First-principles data

At the r2SCAN level, SnAuCu₄ [C2, #5] (remark: doubtful) shows a mixing enthalpy with respect to R32 Au₅Sn and R32 Cu₅Sn of -19.03 meV/atom.